1. NiSi4P3 (space group Pmm2): r²SCAN cell volume per atom 18 Å³ per atom
2. Li₂TlBi₂ (space group I4mm, tetragonal): r2SCAN+rVV10 cell volume per atom 25 Å³ per atom
3. Li₄CaSn₄Te₇ (space group P3m1, trigonal): r2SCAN+rVV10 cell volume per atom 28 Å³ per atom
4. Cs₂Tl₂V₂O₇ (space group P3m1, trigonal): r²SCAN cell volume per atom 20 Å³ per atom
5. SrMg4Sb2Te2 (space group R-3m): optB86b-vdW cell volume per atom 28 Å³ per atom
6. KSm₂CuSe₄ (space group Cmcm, orthorhombic): r²SCAN cell volume per atom 27 Å³ per atom
7. GaGeS₃ (space group R3̄, rhombohedral): r2SCAN+rVV10 cell volume per atom 20 Å³ per atom
8. MnFeCoGe (space group F-43m): r²SCAN cell volume per atom 11 Å³ per atom
9. VIrGe (space group Pnma, orthorhombic), no spin: r²SCAN cell volume per atom 14 Å³ per atom
10. AlSbTe (space group Pnma, orthorhombic): r²SCAN cell volume per atom 32 Å³ per atom
11. Na2As2SeS3 (space group P1): r²SCAN cell volume per atom 25 Å³ per atom
12. Zr₃GaH (space group Pm3̄m, cubic): GGA-PBE cell volume per atom 17 Å³ per atom